formula	space group	method	E_form [eV atom⁻¹]
monoclinic AgGaGe2O6	C2/c	r2SCAN	-1.57